Calculated properties

1. AgCuBi (I4/mmm), +1.2% strain applied along the [100] axis: DFT-PBEsol average DOS within approximately ±0.2 eV of the Fermi level 0.434 states/eV per atom, E_strained − E_unstrained 0.536 meV atom⁻¹, applied uniaxial stress (σ > 0 for tension) 0.794 GPa
2. YbIn2O4 (C2/m), +3% shear deformation between [0001] and [1-100]: DFT-r2SCAN (remark: 4f levels left out) calculated bandgap 0.97 eV
3. Fe7Co3PdNi3 (P4mm): DFT-r2SCAN (remark: doubtful: it relaxed to a cell whose proportions differ from the given one's by over 8%) average DOS within approximately ±0.4 eV of the Fermi level 0.690 states/eV per atom, near-EF spin polarization -62.33 %, highest spin magnetic moment among all atomic sites 3.212 Bohr magnetons
4. CoPt2Ni (P4/mmm): DFT-PBEsol magnetic moment per atom 0.80 Bohr magnetons per atom
5. LiAs3O8 (C2/m): MGGAC calculated bandgap 2.36 eV
6. Lu2ZnNi2 (Immm): HSE12s+SOC calculated bandgap 0.00 eV
7. Mg2PdH4 (I4/mmm): SOGGA11 minimum optical phonon frequency ω_min at the Γ point (imaginary modes negative) 120.6 1/cm
8. La4AlGa3O12 (P-1): DFT-HSE06 θD from the mean sound velocity 539.1 K
9. SnPb9Si2 (P-4m2): DFT-HSE06 calculated bandgap 0.00 eV
10. AlGaV2O8 (P-1): PET-OMAD-S (machine-learned potential) (remark: without LO-TO splitting) maximum zone-center phonon frequency (no LO-TO splitting) 846 1/cm
11. Na2SeS (P63mc): DFT (LDA) calculated bandgap 0.65 eV
12. TiSi3VC5 (P3m1): MACE-MPA-0 (machine-learned potential) (remark: without LO-TO splitting) maximum zone-center phonon frequency (no LO-TO splitting) 775 1/cm
13. Ba4AlInSn2P2 (Pm): PET-OMAD-S (machine-learned potential) heat of formation -0.73 eV/atom
14. Sc4In3S (Cmmm): DFT-HSE06 (remark: doubtful: it includes the strain energy of another functional's geometry) heat of formation -0.71 eV/atom
15. SbS (P-3m1), +0.5% (0001) biaxial strain: r2SCAN+D3(BJ) strain along the (0001) plane normal -0.809 %
16. Ba2MnPtN (P4/mmm), at 4 GPa: r2SCAN+rVV10 magnetic moment per atom 0.00 Bohr magnetons per atom
17. Mn2Pd3Ni5 (P4/mmm): MACE-MPA-0 (machine-learned potential) (remark: without LO-TO splitting) maximum zone-center phonon frequency (no LO-TO splitting) 233 1/cm
18. CaCoF5 (C2/m): DFT-HSE06 magnetic moment per atom 0.00 Bohr magnetons per atom
19. CdTiTeO6 (P-31c): DFT-HSE06 calculated minimum direct band gap 4.313 eV
20. W5V2 (I4/mmm), on the lattice of Nb5V2: DFT-r2SCAN mean nearest-neighbour (NN) spacing 2.784 Å, avg. 1NN shell distance (W site) 2.894 Å
21. Sc2FeRu3C2P2 (Cm), -1.6% (100) biaxial strain: DFT-r2SCAN longest Sc–neighbour distance in the first coordination sphere 2.495 Å, strain along the (100) plane normal 1.757 %
22. TaW4 (I4/m): DFT-HSE06 bulk modulus 304 GPa
23. InGaAs2 (P3m1), +0.8% biaxial strain in the (10-10) plane: DFT-PBEsol E_strained − E_unstrained 1.039 meV atom⁻¹, average in-plane stress (tensile positive) 0.911 GPa
24. Ga4N3F3 (Cm): WC CBM effective mass 0.16 m_e